Calculated properties

With hybrid DFT (HSE06), we obtain for the (100) face of Cs2AsF5 [No. 107] (9.9 Å film) a calculated minimum vertical band gap of 5.878 eV. Calculations on the (100) face of RbK4F5 [No. 12] (11.0 Å film) with DFT (PBEsol) yield a calculated minimum vertical band gap of 4.050 eV.